Computed values

- diffusion of the pair of substitutional Ti and a vacancy on Al sites along the Σ3 (112)[1-10] symmetric tilt grain boundary in L12 Al3Sc: PBEsol (remark: not checked against measurements; not relaxed in its magnetic state) segregation energy of the defect from the Al3Sc lattice interior (negative = trapped at the boundary) -1.41 eV